Computed values

We ran DFT-LDA on CuNi₂Co (space group P2/m, no. 10) (remark: doubtful: it includes the strain energy of another functional's geometry) and found that its heat of formation is 0.09 eV per atom.
When AlScIn₂O₆ (space group P6̄m2, no. 187) is calculated with DFT (PBEsol), the lowest ω_opt(Γ) (< 0 if imaginary) is 81.55 1/cm.